DFT results

| crystal | symmetry | theory | result |
|---|---|---|---|
| C₃HAg₂N₃O₃ | C2/c, no. 15 | HSE | calculated smallest direct band-gap energy E_g,dir 3.72 eV; calculated E_g (with SOC) 3.64 eV |
| ThP2N4 | C2 | HSE | calculated smallest direct band-gap energy E_g,dir 3.21 eV; calculated E_g (with SOC) 3.01 eV; calculated min. direct gap (incl. SOC) 3.19 eV |
| Al₃TlK₂F₁₂ | R3̄m, no. 166 | r²SCAN | calculated smallest direct band-gap energy E_g,dir 6.13 eV; calculated E_g (with SOC) 5.64 eV |
| Au₂CaGeSe₄ | I222, no. 23 | HSE | calculated smallest direct band-gap energy E_g,dir 1.62 eV; calculated E_g (with SOC) 1.52 eV; calculated min. direct gap (incl. SOC) 1.58 eV |